Ca₂IrIn₃ [No. 194] was studied in r²SCAN, where its mean Bader charge (Ca) equals 1.34 e, its mean Bader charge (Ir) equals -1.64 e and its mean Bader charge (In) equals -0.35 e.
Ca₃Pd₃Sn [No. 63] was studied in r²SCAN, where its mean Bader charge (Ca) equals 1.37 e, its mean Bader charge (Pd) equals -1.23 e and its mean Bader charge (Sn) equals -0.41 e.
Within r2SCAN+rVV10, Cs₂UCd₂As₄ [No. 12] is found to have a mean Bader charge (Cs) of 0.74 e, a mean Bader charge (U) of 1.68 e, a mean Bader charge (Cd) of 0.39 e and a mean Bader charge (As) of -0.99 e.
Sc₂ZrPdCu₂Al₃ [No. 38] was studied in r²SCAN, where its mean Bader charge (Sc) equals 1.56 e, its mean Bader charge (Zr) equals 1.41 e, its mean Bader charge (Pd) equals -3.18 e, its mean Bader charge (Cu) equals -2.13 e and its mean Bader charge (Al) equals 0.97 e.
Ag₂Mn₃S₆ [No. 12] was studied in r²SCAN, where its mean Bader charge (Ag) equals 0.53 e, its mean Bader charge (Mn) equals 1.34 e and its mean Bader charge (S) equals -0.85 e.
LaY₃P₄ [No. 65] was studied in r²SCAN, where its mean Bader charge (La) equals 1.69 e, its mean Bader charge (Y) equals 1.87 e and its mean Bader charge (P) equals -1.83 e.
Mg₂In₂Te₅ [No. 164] was studied in r2SCAN+rVV10, where its mean Bader charge (Mg) equals 1.64 e, its mean Bader charge (In) equals 0.81 e and its mean Bader charge (Te) equals -0.98 e.
Ca4Ag2AuIn [R-3m] was studied in r²SCAN, where its mean Bader charge (Ca) equals 1.35 e, its mean Bader charge (Ag) equals -1.18 e, its mean Bader charge (Au) equals -1.62 e and its mean Bader charge (In) equals -1.40 e.
Within r²SCAN, Cu₂MnCr₃S₈ [No. 53] is found to have a mean Bader charge (Cu) of 0.64 e, a mean Bader charge (Mn) of 1.34 e, a mean Bader charge (Cr) of 1.40 e and a mean Bader charge (S) of -0.85 e.
C12H8Br2O [Ccc2] was studied in r2SCAN+rVV10, where its mean Bader charge (C) equals 0.05 e, its mean Bader charge (H) equals 0.09 e, its mean Bader charge (O) equals -1.19 e and its mean Bader charge (Br) equals -0.08 e.
BaCa₂YPd [No. 123] was studied in r²SCAN, where its mean Bader charge (Ba) equals 0.60 e, its mean Bader charge (Ca) equals 1.18 e, its mean Bader charge (Y) equals 0.25 e and its mean Bader charge (Pd) equals -3.21 e.
Within r²SCAN, Mg₂ZrRh₃ [No. 164] is found to have a mean Bader charge (Mg) of 1.58 e, a mean Bader charge (Zr) of 1.65 e and a mean Bader charge (Rh) of -1.60 e.
NiP₄O₁₁ [No. 2] was studied in r2SCAN+U, where its mean Bader charge (Ni) equals 1.50 e, its mean Bader charge (P) equals 3.89 e and its mean Bader charge (O) equals -1.55 e.
Y₆Sb₃PSe₂ [No. 12] was studied in r2SCAN+rVV10, where its mean Bader charge (Y) equals 1.75 e, its mean Bader charge (Sb) equals -1.78 e, its mean Bader charge (P) equals -2.04 e and its mean Bader charge (Se) equals -1.55 e.
C₆H₁₈N₂O₆S₂Zn [No. 15] was studied in r2SCAN+rVV10, where its mean Bader charge (N) equals -1.19 e, its mean Bader charge (H) equals 0.18 e, its mean Bader charge (Zn) equals 1.38 e, its mean Bader charge (C) equals 0.12 e, its mean Bader charge (O) equals -1.37 e and its mean Bader charge (S) equals 2.60 e.
Within r²SCAN, Sc₂ZrGa [No. 123] is found to have a mean Bader charge (Sc) of 1.08 e, a mean Bader charge (Zr) of -0.11 e and a mean Bader charge (Ga) of -2.05 e.